When Pd₈NbTi₃ (space group Immm, orthorhombic) is calculated with PET-MAD-S 1.6 (machine-learned potential), the V/N is 15.4 Å³/atom.